orthorhombic Pb2SnS3(0 1 0) surface in Pmmn, 6.2 Å film / BLYP (remark: doubtful: it includes the strain energy of another functional's geometry) / surface energy σ: 0.3 J/m2
monoclinic SrGe2O5 in C2/c / DFT-LDA / calculated largest energy gap near the Fermi level: 2.366 eV / calculated E_LUMO − E_HOMO: 2.366 eV
Pt3S2Se2Te2 in C2/m / HSE06 hybrid DFT / DOS within ~0.2 eV of EF: 0.132 states/eV per atom
monoclinic MgCdSe2(0 1 0) surface in Cm, 8.5 Å film / HISS+SOC / valence band maximum below the vacuum level: 6.9 eV
thortveitite-type indium digermanate in C2/m, Pd_Ge center, 1 in 6 / MS1 / calculated largest energy gap near the Fermi level: 1.095 eV / calculated E_LUMO − E_HOMO: 1.095 eV; vs lab value: undoped In2Ge2O7 (C2/m): band gap 4.43 eV
hexagonal Mg6AuBi2 in P-62m / PET-OMat-S (machine-learned potential) / single-crystal elastic constant C44: 14.44 GPa / Poisson's ratio from the Hill-averaged bulk and shear moduli: 0.341 / speed of sound (longitudinal, polycrystalline): 3.363 km s⁻¹ / vt (polycrystal): 1.653 km s⁻¹ / elastic-constant Debye temperature TD: 191.5 K
tetragonal ScHfTi2Sb2(1 0 0) surface in I4mm, 3.9 Å film / GGA-PBEsol / work function Φ: 3.7 eV
cubic MgCo6GaC2 in Fm-3m, neutral V_C center, 40-atom cell, from the pure elements / PET-OMat-S (machine-learned potential) / E_form: 0.9 eV
Fe4Al3, (001) thin film, about 10 Å thick ({100} on the underlying cubic axes) / HSE06 hybrid DFT / calculated Eg: 0.0 eV
triclinic Zr6RuS in P-1 / GGA-PBEsol / cell volume per atom: 20 Å³ per atom
HfTiSi2O8 in Immm, (001) surface, 9.6 Å film / GGA-PBEsol / surface energy σ: 1.3 J/m2
tetragonal Cs2AuMnBr6 in I4/mmm / r2SCAN meta-GGA / maximum site-projected spin moment: 4.012 μB
Pt2Sn3 in R-3c, Pb substituting for Sn, 1 in 18 / HSE06 hybrid DFT / DOS within ~0.4 eV of EF: 0.334 states/eV per atom
monoclinic Sc4BiSbS2 in C2/c / HSE06 hybrid DFT / DOS within ~0.4 eV of EF: 0.384 states/eV per atom / formation energy referenced to the Pmmn phases of Sc2SbS and Sc2BiS: 1.427 meV per atom
hexagonal Sc2Ni3Si in P63/mmc / PET-OMat-S (machine-learned potential) / cell volume per atom: 14 Å³ per atom
trigonal Rh2Ga2Ge in P-3m1 / r2SCAN meta-GGA / DOS within ~0.4 eV of EF: 0.481 states/eV per atom
orthorhombic Sn2Ge3SiN8 in Imm2, neutral V_N center (next to 2 Ge and 2 Sn), 28-atom cell, from the pure elements / rVV10 (remark: doubtful: it includes the strain energy of another functional's geometry) / E_form: 1.2 eV
CaAg2GeSi in I4mm, (100) surface, 8.5 Å film / GGA-PBEsol / work function Φ: 4.0 eV
tetragonal IrAl3 in P42/mnm, Pt_Ir center, 1 in 8 / vdW-DF2 / substitution energy E_sub: 0.6 eV
Ca3Pd4Al4 in I-42m / r2SCAN+D3(BJ) / DOS within ~0.4 eV of EF: 0.453 states/eV per atom
RbMgBiCl6 in P312, neutral Cl vacancy, 27-atom cell / r2SCAN meta-GGA / calculated largest energy gap near the Fermi level: 2.179 eV / calculated E_LUMO − E_HOMO: 1.394 eV
cubic K2Pb2O3 in I213, Bi_Pb center, 1 in 8 / HSE06 hybrid DFT / calculated largest energy gap near the Fermi level: 1.598 eV / calculated E_LUMO − E_HOMO: 0.000 eV / maximum site-projected spin moment: 0.170 μB
monoclinic Ti2Nb2In(1 1 0) surface in C2/m, 12.7 Å film / HSE12s (remark: doubtful: it includes the strain energy of another functional's geometry) / surface energy σ: 2.1 J/m2
tetragonal Ba2FeGe2O7 in P-421m, neutral V_Fe center, 48-atom cell / r2SCAN meta-GGA / average displacement of first-nearest-neighbor atoms away from the defect site: 0.324 Å / maximum atomic displacement in the host lattice: 0.351 Å
rhombohedral SrMg2Cu2Sn2 in R-3m, In_Mg center, 1 in 8 / SG4 / DOS within ~0.4 eV of EF: 0.268 states/eV per atom
tetragonal Pt2Cu3 in P4/mmm, Fe_Cu center (site 2 of 4), 8.33% Fe / r2SCAN meta-GGA (remark: doubtful: the cell, or its vacuum, may be too small for this result) / average nearest-neighbor distance at the 12-coordinate dopant site: 2.679 Å
CrCoB in Fmmm, (110) surface, 7.1 Å film / r2SCAN meta-GGA (remark: doubtful) / work function Φ: 4.1 eV
cubic ZrAu2Ga(1 1 0) surface in Fm-3m, 7.0 Å film / r2SCAN+SOC / work function Φ: 4.4 eV
gallium(II) oxide, (110) thin film, about 9 Å thick / N12 / work function Φ: 4.9 eV
B1 tantalum(IV) carbide / HSE06 hybrid DFT / DOS within ~0.4 eV of EF: 0.269 states/eV per atom
Hf4SeS in P-6m2 / TPSS / DOS within ~0.4 eV of EF: 0.461 states/eV per atom
tetragonal ScAsTe in P4/nmm / GGA-PBEsol / cell volume per atom: 21 Å³ per atom